First-principles data

Within GGA-PBEsol, Ag2CuPt3 (space group P-3m1) (+2% uniaxial strain along [11-20], other dimensions held) (remark: without LO-TO splitting) is found to have a highest-frequency Γ mode without LO–TO splitting of 236 cm-1.

AlBi3In2 (space group Cm) was studied in r²SCAN, where its mean atomic volume equals 29 Å^3/atom.

Within r²SCAN, Al2GaInN4 (space group R-3m) (-2% uniaxial strain along [0001]) is found to have a mean atomic volume of 9 Å^3/atom.

CuPbBi (space group F-43m) was studied in GGA-PBEsol (remark: without LO-TO splitting), where its highest-frequency Γ mode without LO–TO splitting equals 104 cm-1.